We ran r2SCAN+rVV10 on Ni2CrSe6 (C2/m, monoclinic) (remark: metallic, and in good metals electrons carry most of the heat) and found that its K/G is 5.10, its longitudinal sound velocity is 3.15 km/s, its S-wave velocity VS is 1.24 km/s, its average sound velocity is 1.41 km/s, its Debye characteristic temperature is 155 K and its glass limit of κ_lat is 0.43 W/(m K).
When La6InBi2Te3 (C2/m, monoclinic) is calculated with r2SCAN+rVV10 (remark: metallic, and in good metals electrons carry most of the heat), the K/G is 1.92, the longitudinal sound velocity is 3.63 km/s, the S-wave velocity VS is 2.01 km/s, the average sound velocity is 2.24 km/s, the Debye characteristic temperature is 204 K and the glass limit of κ_lat is 0.40 W/(m K).